Computed values

| Crystal | Symmetry | Functional | Mean Se-site bond distance (CN = 3) [Å] |
|---|---|---|---|
| ordered Zr₀.₅Ti₀.₅Se₂ | P2/c | GGA-PBEsol | 2.583 |
| HfZr2SnSe8 | Cm | r²SCAN+D3(BJ) | 2.692 |
| TaPtSe₄ | P2/m | PBE+D3(BJ) | 2.573 |
| ordered Ta₀.₅Nb₀.₅WSe₄ | Pm | r²SCAN | 2.549 |